With r²SCAN+rVV10//rev-vdW-DF2, we obtain for the reaction Rh(acac)(CO)2* → Rh(CO)2* + acac* on Rh(111) precovered with 1.3 acac per nm² (1.57 nm² cell, acac: acetylacetonate) (remark: the same calculation in rev-vdW-DF2 missed its lab check on clean surfaces' barriers; the slab's lower magnetic state isn't used) an E_TS − E_IS, with the adsorbed reactant as initial state of 1.37 eV, a transition-state energy relative to the gas-phase reactant of -2.52 eV and an E_TS(covered) − E_TS(clean), both relative to the gas phase of 0.47 eV. With RPBE//rev-vdW-DF2, we obtain for cyclo[CH(O)CHCHCHCHCH]* → cyclo[CCHCH(O)CHCHCH]* + H* on Ru(0001) an E_TS − E_IS, with the adsorbed reactant as initial state of 0.92 eV. With RPBE//rev-vdW-DF2, we obtain for the reaction AlH(Me-amd)* → Al(Me-amd)* + H* on Co(0001) (Me-amd: N,N'-dimethylacetamidinate) an E_TS − E_IS, with the adsorbed reactant as initial state of 1.09 eV. With rev-vdW-DF2, we obtain for the decomposition of surface-bound CH₃NH to surface-bound CH₂NH and hydrogen adatom on Mo(111) (remark: this method missed its lab check) an E_TS − E_IS, with the adsorbed reactant as initial state of 0.67 eV. Calculations on the reaction Ir(CH2CHCH2)(CO)* → Ir(CH2CHCH2)* + CO* on Ir(111) with r²SCAN+rVV10//rev-vdW-DF2 (remark: the same calculation in rev-vdW-DF2 missed its lab check) yield an E_TS − E_IS, with the adsorbed reactant as initial state of 0.19 eV. With r²SCAN+rVV10//rev-vdW-DF2, we obtain for the elementary step CN* → C* + N* on CoAl(110) (Al/Co-terminated) (remark: the same calculation in rev-vdW-DF2 missed its lab check; the slab's lower magnetic state isn't used) an E_TS − E_IS, with the adsorbed reactant as initial state of 2.08 eV. With optB88-vdW//rev-vdW-DF2, we obtain for the reaction Ti(N(CH3)2)2(HCl)(NH2)* → Ti(N(CH3)2)2(NH2)* + HCl* on N/Ti-terminated TiN(100) (remark: the same calculation in rev-vdW-DF2 missed its lab check; only an estimate, as no saddle converged; a reactant or product has no intact minimum; further bonds break past the saddle) an E_TS − E_IS, with the adsorbed reactant as initial state of 0.21 eV. Calculations on MoO₂I(ads) → MoO₂(ads) + I(ads) on hexagonal MoSi₂(101̄1) (Si termination) with optB88-vdW//rev-vdW-DF2 (remark: the same calculation in rev-vdW-DF2 missed its lab check; the barrier may be too low, as DFT didn't follow the whole path) yield an E_TS − E_IS, with the adsorbed reactant as initial state of 0.78 eV. Calculations on NH₂* → NH* + H* on the Si/Ti-terminated C54-TiSi₂(131) surface (lattice parameters a < b < c) with r²SCAN+rVV10//rev-vdW-DF2 (remark: the same calculation in rev-vdW-DF2 missed its lab check) yield an E_TS − E_IS, with the adsorbed reactant as initial state of 1.16 eV.